{"formula": "Co2B2O5", "sg": "P-1, No. 2", "case": "neutral vacant cobalt site, under Co-rich conditions, 2i site with fractional coordinates 0.23, 0.22, 0.36", "xc": "r2SCAN+U", "defect formation energy [eV]": 3.94}
{"formula": "Pd3Te2", "sg": "Cmcm, No. 63", "case": "neutral vacant palladium site, 8f site at (0, 0.34, 0.57), Pd-rich conditions", "xc": "r²SCAN", "defect formation energy [eV]": 0.37}
{"formula": "La3Pt4", "sg": "R-3, No. 148", "case": "neutral vacant lanthanum site, at the La-rich extreme", "xc": "r²SCAN", "defect formation energy [eV]": 3.82}
{"formula": "Ag2MgSnS4", "sg": "P-42m, No. 111", "case": "neutral vacant magnesium site, at the Mg-rich extreme", "xc": "r²SCAN", "defect formation energy [eV]": 4.88}